First-principles data

PET-OMAD-S (machine-learned potential) gives tetragonal WO3 (#130) (-0.75% uniaxial strain along [001]) an energy relative to the unstrained cell of 0.464 meV/atom and a uniaxial stress, positive in tension of -1.475 GPa.
HSE06 gives Na3Ag3As2 (#166) (+1.2% uniaxial strain along [1-100]) a lattice constant c of 20.40 Å, a density of 4.710 g/cm³, a mean distance to the nearest neighbour of 2.776 Å, a shortest distance from Na to its first shell of neighbours of 2.930 Å, a longest distance from Na to its first shell of neighbours of 3.822 Å and a mean transverse strain of -0.403 %.
HSE06 gives TiRhAuSn (#216) a density of states within about 0.2 eV of the Fermi level of 0.491 states/eV per atom and a mean Fermi velocity of 4.285 10⁵ m/s.
PBEsol gives HfSc2PdCu2Zn3 (#38) a density of states within about 0.2 eV of the Fermi level of 0.740 states/eV per atom.
r2SCAN predicts that SnHgS2 (P-3m1) has a formation energy of -0.3 eV per atom.
r2SCAN gives NaDyO2 (R-3m) a volume of 14 Å³ per atom.
MS-B86bl predicts that CuAl2SbSe2 (#119) has a hole mass (harmonic mean over directions) of 0.283 m_e.
PBEsol predicts that NbPt (#166) (remark: doubtful) has a mean Fermi velocity of 5.883 10⁵ m/s.
PBEsol predicts that Ca2PdGa3Al4 (#115) has an elastic constant C33 of 136.1 GPa, an elastic constant C44 of 27.11 GPa, a Poisson's ratio (Hill average) of 0.318, a longitudinal speed of sound in a polycrystal of 5.027 km/s, a transverse speed of sound in a polycrystal of 2.599 km/s and an elastic Debye temperature of 323.8 K.
TASK predicts that Y5BSe4 (#87) has a density of states within about 0.2 eV of the Fermi level of 0.296 states/eV per atom.
r2SCAN gives NbW4Mo5 (#123) a shear modulus (Hill average) of 135.9 GPa, a Young's modulus (Hill average) of 351.2 GPa, an elastic constant C11 of 517.0 GPa, an elastic constant C12 of 162.2 GPa, an elastic constant C13 of 167.0 GPa and an elastic constant C33 of 507.6 GPa.
MACE-MPA-0 (machine-learned potential) gives BaPdS3 (#194) (remark: without LO-TO splitting) a highest zone-center phonon frequency of 309 cm⁻¹.
GFN1-xTB (tight binding) gives InGa3PAs3 (#156) a volume of 24 Å³ per atom.
r2SCAN predicts that LaScRu2O6 (R3) has a lattice constant a of 5.373 Å, a lattice constant c of 14.70 Å, a density of 6.535 g/cm³ and a mean distance to the nearest neighbour of 2.079 Å.
PBEsol gives LaCoNb2O7Br (#123) a volume of 15 Å³ per atom.
LC-ωPBE gives PrTeCl (#129) a computed band gap of 5.1 eV.